Calculated properties

## O-deficient, Gd-doped monoclinic HfO₂ (P21/c), 6.25% of cation sites holding Gd and 1.56% of O sites empty for charge neutrality, cell and ions relaxed to zero stress, single Hf₃₀Gd₂O₆₃ SQS cell
r2SCAN+rVV10 results
density: 9.941 g/cm³
effective polar phonon frequency: 341 cm-1

## Mg,O-codoped wurtzite AlN with 2.08% of the cation sites occupied by Mg and 2.08% of the anion sites by O, cell and ions relaxed to zero stress, single Al₄₇MgN₄₇O SQS cell
r2SCAN+rVV10 results
mean Born effective charge of Al (perpendicular to c): 2.53 e
mean Born effective charge of Al (along c): 2.68 e
mean Born effective charge of Mg (perpendicular to c): 1.87 e
mean Born effective charge of Mg (along c): 2.05 e
mean Born effective charge of N (perpendicular to c): -2.52 e
mean Born effective charge of N (along c): -2.67 e

## gaseous MoCp2(NH2)⁻, singlet, anion of: amidobis(cyclopentadienyl)molybdenum
ωB97X-D3(BJ) results
shortest Mo-C distance (center to ligand): 2.215 Å
longest Mo-C distance (center to ligand): 2.339 Å
Mo-N distance: 2.157 Å
Cp-Mo-Cp angle: 147 degrees
smallest Cp-Mo-N angle: 105 degrees
largest Cp-Mo-N angle: 108 degrees

## antipolar orthorhombic (Pbca) ZrO₂ doped with 3.12 cat.% Ti, cell and ions relaxed to zero stress, single Zr₃₁TiO₆₄ SQS cell
r2SCAN+rVV10 results
mean Bader charge of Ti: 2.36 e
mean Bader charge of Zr: 2.69 e
mean Bader charge of O: -1.34 e

## the reaction HCOOH* → HCOO* + H* on Rh(111) precovered with 1.9 (Cp) per nm², 1.57 nm² cell
RPBE//rev-vdW-DF2 results
remark: not checked against measurements; an adsorbed state may be short-lived
reaction energy (each species adsorbed separately): -0.57 eV

## atomic Br adsorbed on Si-terminated Mo3Si(110)
RPBE//rev-vdW-DF2 results
remark: the same calculation in rev-vdW-DF2 missed its lab check on binding energies
harmonic free energy of adsorption at 10 Pa (200 °C): -1.47 eV
harmonic free energy of adsorption at 10 Pa (300 °C): -1.27 eV
harmonic free energy of adsorption at 10 Pa (400 °C): -1.07 eV

## beta-Ga2O3 (space group C2/m), interstitial O next to interstitial O, charge -1, spin 1/2, about Ci symmetry, nucleus: O with 1 O at 1.30 Å and 1 Ga at 1.97 Å, part of the defect and with the most spin, mean of 2 alike
PBEsol on HSE06 geometries results
remark: this charge is never the stable one
isotropic ¹⁷O hyperfine coupling a: -20.9 MHz
axial ¹⁷O hyperfine coupling b (A∥ = a + 2b): -72.0 MHz
net spin on the atom (in its Voronoi cell): 0.406 electrons

## tellurium-doped penta-PdSe₂ monolayer, tellurium on the selenium site, free-standing
HSE06 results
most stable charge with Fermi level in mid gap: 0.00 e
only stable charge: 0.00 e

## gas-phase reaction SiH3(NSi2H6) → SiH3 + NSi2H6, NSi2H6: disilylamido
a collision-limit estimate on CCSD(T)//PBE0-D3(BJ) results
remark: not checked against measurements
log10 of an upper bound on the high-pressure rate constant in s⁻¹ (200 °C): -31.3
log10 of an upper bound on the high-pressure rate constant in s⁻¹ (300 °C): -22.5
log10 of an upper bound on the high-pressure rate constant in s⁻¹ (400 °C): -16.3

## anatase titanium(IV) oxide, N_O–Hᵢ, charge +1, spin 1/2, about Cs symmetry, nucleus: H with 1 N at 1.03 Å, part of the defect, 1.03 Å from the atom with the most spin
HSE06 results
remark: this charge is never the stable one
principal ¹H hyperfine value (smallest in size): 0.67 MHz
principal ¹H hyperfine value (middle in size): -57.7 MHz
principal ¹H hyperfine value (largest in size): -98.9 MHz

## clean Mo(110), C atom (in C4H12N2Sn; bonded to 3 H and N; one of 4 alike) of reacted Sn(NMe2)4 (split into C4H12N2Sn (on Mo) and 2 × C2H6N (on Mo)), adsorption density 0.89 nm⁻²
r2SCAN on r2SCAN+rVV10 geometries results
remark: other products may be lower
Bader charge of C (ground state): 0.38 e
range of the initial-state C 1s shifts over the like atoms (highest less lowest): 0.48 eV

## 2H-moly disulfide, point defect Bi_Mo
DD-RSH-CAM results
remark: a charge may not be stable; this method missed its lab check
lowest stable charge: -2 e

## bis(1-dimethylamino-2-methyl-2-propoxo)nickel adsorbed on bare Cu(111), coverage 0.67 per nm², intact
r2SCAN+rVV10 results
remark: partly dissociated, with a bond stretched by over 18%
net Bader charge on the adsorbate: -0.58 e
work function change on adsorption: -1.51 eV

## amorphous In-Ga-Zn-O (In:Ga:Zn = 1:1:2), O atom (of a hydroxyl; neighbours Zn at 1.93 Å (which has 4 O), Zn at 2.05 Å (5 O), Zn at 2.06 Å (4 O); H at 0.984 Å; 0.98 Å from the defect) at interstitial H (charge +1; as a hydroxyl; nearest metals Zn at 2.3 Å, Zn at 2.6 Å, Zn at 2.6 Å, In at 2.7 Å and In at 2.8 Å), spectrum broadened by 1 eV, photon energies calibrated using the experimental ZnO peak
LAK with a full core hole on r2SCAN geometries results
remark: such values missed their lab check; a learned potential made the glass
onset of the O K-edge absorption (where the cross-section reaches 0.25 Mb): 533.86 eV
centroid of the O K-edge absorption (over 528 to 548 eV): 539.69 eV
peak energy of the O K-edge absorption (the only peak): 538.7 eV

## isolated neutral C–Tl atom pair, lowest electronic state found, relative to the separated-atom limit
scalar-relativistic PBE0 results
remark: not checked against measurements
interaction energy (0.2 Å apart): 7675.9 eV
interaction energy (0.25 Å apart): 4766.6 eV
interaction energy (0.3 Å apart): 3126.6 eV
interaction energy (0.35 Å apart): 2115.0 eV
interaction energy (0.4 Å apart): 1480.5 eV
interaction energy (0.45 Å apart): 1069.7 eV

## gas-phase addition reaction of WO₂Cl₂ with SiH₄ giving WH(O)(SiH₃O)Cl₂
ωB97M-V//ωB97X-D3(BJ) results
remark: not checked against measurements
reaction enthalpy at 298 K: -58.2 kJ/mol
Gibbs energy of reaction at 100 °C and 1 bar: -10.3 kJ/mol
Gibbs energy of reaction at 200 °C and 1 bar: 3.4 kJ/mol
Gibbs energy of reaction at 300 °C and 1 bar: 17.0 kJ/mol
Gibbs energy of reaction at 400 °C and 1 bar: 30.6 kJ/mol